Computed values

- HfFe5Sn2Ge2 (space group Cm), biaxial ε∥ = +1%, (100) plane: DFT-PBE first-shell Ge bond distance (max.) 3.091 Å, lattice strain Δd/d0 of the (100) planes -0.647 %